r2SCAN run on P-doped Rh Σ5 (310)[001] symmetric tilt grain boundary (fcc), solute coverage of one atom per 0.91 nm² (remark: only its sign was checked against measurements) finished: change in ideal work of separation per segregant atom, Rice-Wang thermodynamic model, segregant at its most favourable site on either fracture surface (negative if embrittling) = -0.81 eV, ΔW_sep per unit area with the solute on its preferred fracture surface, at the most stable site = -0.14 J/m²
r²SCAN+rVV10 run on single Sr atom on free-standing monolayer 1H-MoS2 with a V_MoS3 vacancy complex (one Mo and three neighbouring S, cut from the upper face), as adsorbed, bottom-side approach finished: Bader charge of Sr = 1.56 e, Hirshfeld magnetic moment of Sr = 0.00 Bohr magnetons, M_tot = 0 Bohr magnetons, nearest-neighbour Sr–S distance = 2.87 Å, nearest-neighbour Sr–Mo distance = 3.33 Å
RPBE run on Th impurity at the Σ7 (321)[-111] symmetric tilt grain boundary of face-centered cubic Ir, solute coverage of one atom per 0.83 nm² (remark: the same calculation in r2SCAN missed its lab check) finished: E_seg at the most favorable segregation site, relative to a substitutional site in bulk Ir (negative if bound) = -2.05 eV
HSE06-D3(BJ)//r²SCAN+rVV10 run on bare Ge(100), with buckled dimers (p(2×2)), reaction SiCl4 → SiCl3* + Cl*, 1.28 nm² cell (remark: r2SCAN+rVV10 missed its lab check on barriers; a lower path may exist) finished: ΔE‡ (from the adsorbed state) = 0.48 eV, energy of the transition state with respect to the separated reactants = -0.15 eV